First-principles data

An In atom (bonded to 5 O at 2.05 to 2.20 Å) in underdense amorphous InGaZnO₄ of density 4.75 g/cm³ (quenched structure 5, no defects) was studied in HSE06 on r2SCAN geometries (remark: such values missed their lab check, which had only other elements; a learned potential made the glass), where its ¹¹⁵In nuclear quadrupole coupling constant (C_Q) equals 239 MHz.